Calculated properties

According to r2SCAN meta-GGA, orthorhombic Cr1 Hf2 N3 (space group Immm, orthorhombic) has a lattice constant a of 3.125 angstrom, a unit-cell edge length b of 4.481 angstrom, a unit cell dimension c of 9.360 angstrom, a ρ_calc of 11.43 g/cc and an avg. NN distance r_NN of 2.173 angstrom.
At the HSE06 hybrid DFT level, orthorhombic Ag2 Cd1 S2 Se2 Si1 (space group Fmm2, orthorhombic) shows a lattice constant a of 7.959 angstrom, a unit-cell edge length b of 8.170 angstrom, a unit cell dimension c of 11.88 angstrom, a ρ_calc of 4.972 g/cc and an avg. NN distance r_NN of 2.337 angstrom.
At the r2SCAN meta-GGA level, rhombohedral As1 B2 Sb1 (space group R3m, rhombohedral) (+3% strain applied along the [11̄00] axis) shows a lattice constant a of 3.635 angstrom, a unit cell dimension c of 17.40 angstrom, a ρ_calc of 5.558 g/cc, an avg. NN distance r_NN of 2.128 angstrom, a shortest As–neighbor distance in the first coordination shell of 2.062 angstrom and a maximum first-shell As–neighbour separation r_max of 2.213 angstrom.
According to r2SCAN meta-GGA, tetragonal Ir3 La1 Ti2 (space group P4/mmm, tetragonal) has a lattice constant a of 3.082 angstrom, a unit cell dimension c of 10.85 angstrom, a ρ_calc of 13.08 g/cc, an avg. NN distance r_NN of 2.694 angstrom and an average distance from La to its 12 nearest neighbors of 3.177 angstrom.